DFT results

At the r2SCAN+U level, B1 Cu1 H1 O12 S3 (space group P-1) shows a net magnetization of 0.00 μ_B/atom. At the r2SCAN+U+rVV10 shifted to the HSE06 gap level, Ba2 Cl8 Cr1 K1 (space group P-1) shows a refractive index at 589 nm in a direction 29° from the b axis of 1.80, a refractive index n at 27° from [100] (λ = 589 nm) of 1.84 and an index of refraction at 589 nm for light polarized 24° from the c-axis of 1.85.